Computed values

Task: estimate the r²SCAN result for Nb5TiC5 [C2/m, no. 12].
Answer: mean Bader basin volume (Ti) 8.0 Å³, mean Bader basin volume (Nb) 12.8 Å³ and mean Bader basin volume (C) 11.8 Å³

Q: What does r2SCAN+rVV10 give for SnY4SbN [Cmcm, no. 63]?
A: The resistivity times mean free path along worst axis is 36.5 ×10⁻¹⁶ Ω m² and the spin polarisation of current is 33 %.

Task: estimate the r²SCAN result for Zn2Pt2Zr [I4/mmm, no. 139].
Answer: interband ε2 (3 eV) 10 and interband ε2 (5 eV) 9.3

Task: estimate the r²SCAN result for Rh2YSb [P2_1/m, no. 11].
Answer: energy of formation -0.80 eV per atom

Q: What does r²SCAN give for SrRh2Si [P63/mmc]?
A: The volume is 17.8 Å³ per atom.

Task: estimate the r2SCAN+rVV10 result for AmNaRb2Cl6 [C2/m, no. 12].
Answer: distance to the next valence band of its spin 0.00 eV

Q: What does r²SCAN give for Al7Ni4Ca3 [C2/m, no. 12]?
A: The colour CIELAB (L*) is 82, the colour CIELAB (a*) is 0.00, the colour CIELAB (b*) is 3 and the colour CIELAB (C*) is 3.

Q: What does HSE give for FeLiK2Cl6 [Fm-3m, no. 225]?
A: The calculated band gap is 2.88 eV.

Q: What does r²SCAN give for GaLi3Fr2O4 [Ibam, no. 72]?
A: The electrons per atom (filled shells, Ga 4s) is 0.5, the band centre from the valence band top (filled shells, Ga 4s) is -4.24 eV, the electrons per atom (filled shells, Ga 4p) is 0.9, the band centre from the valence band top (filled shells, Ga 4p) is -2.40 eV, the electrons per atom (filled shells, O 2p) is 5.3 and the band centre from the valence band top (filled shells, O 2p) is -1.07 eV.

Task: estimate the r2SCAN+rVV10 result for InAgGeSe4 [I-4, no. 82].
Answer: electron density of states mass 0.20 m_e, effective density of conduction states at 300 K 2.2e+18 per cm³, distance to the next conduction band 1.25 eV, hole mass 1.1 m_e, hole density of states mass 2.2 m_e and effective density of valence states at 300 K 8.2e+19 per cm³

Task: estimate the r2SCAN+rVV10 result for PbLaO5N [Cm, no. 8].
Answer: energy of formation -1.70 eV per atom

Task: estimate the r²SCAN result for Hf2SrS4 [Cmcm, no. 63].
Answer: resistivity times mean free path along worst axis 106 ×10⁻¹⁶ Ω m²

Q: What does r2SCAN+U give for NbULi2O6 [P2_1/c, no. 14]?
A: The energy above hull is 42 meV/atom and the density is 6.25 g/cm³.

Q: What does r²SCAN give for Pt8Y2As [Amm2, no. 38]?
A: The volume is 18.4 Å³ per atom.

Task: estimate the r²SCAN result for V2Nb4Ge3C3 [C2/c, no. 15].
Answer: mean Bader charge (Nb) 1.40 e, mean Bader charge (V) 1.26 e, mean Bader charge (Ge) -0.87 e and mean Bader charge (C) -1.84 e

Task: estimate the r2SCAN+rVV10 result for Cs4PaNp3S12 [Im-3m].
Answer: states at the Fermi level 0.21 per eV per atom

Task: estimate the r2SCAN+U result for NiLuF6 [C2/m, no. 12].
Answer: electrons per atom (filled shells, Lu 5d) 0.9, band centre from the valence band top (filled shells, Lu 5d) -3.24 eV, electrons per atom (filled shells, Lu 4f) 14, band centre from the valence band top (filled shells, Lu 4f) -1.26 eV, electrons per atom (filled shells, Ni 3d) 7.8 and band centre from the valence band top (filled shells, Ni 3d) -3.47 eV

Q: What does r²SCAN give for Pt9CrSb2 [P4/mmm, no. 123]?
A: The calculated band gap is 0.00 eV.

Q: What does HSE give for CrFr2F5 [P4/mmm, no. 123]?
A: The calculated band gap is 4.88 eV.

Q: What does r²SCAN give for ZnRu2Zr3 [P4/mmm, no. 123]?
A: The interband ε2 (3 eV) is 15 and the interband ε2 (5 eV) is 12.

Task: estimate the r²SCAN result for AgLa4SiN [Cmcm, no. 63].
Answer: resistivity times mean free path along worst axis 328 ×10⁻¹⁶ Ω m²

Task: estimate the r2SCAN+rVV10 result for TaOF3 (tantalum oxide trifluoride) [Cmcm, no. 63].
Answer: electron mass (along c) 0.35 m_e and electron mass (along b) 0.58 m_e

Task: estimate the r2SCAN+U+rVV10 result for Cr3SBr4Cl3 [P3m1].
Answer: quadrupole coupling size (S) 6.56 MHz, highest NQR line (S) 3.28 MHz, field gradient Vzz (Cl) -13.8 ×10²¹ V/m², field gradient's asymmetry (Cl) 0.50, quadrupole coupling size (Cl) 27.3 MHz and highest NQR line (Cl) 14.2 MHz

Q: What does r²SCAN give for FeAs4 [C2/c, no. 15]?
A: The mean Bader basin volume (Fe) is 11.4 Å³ and the mean Bader basin volume (As) is 19.8 Å³.